Computed values

| Crystal | Space group | System | Theory | Electron affinity [eV] |
|---|---|---|---|---|
| Ge₂Si (100) surface | Pmn2₁, No. 31 | slab thickness 4.0 Å, H-passivated | TPSS | 2.8 |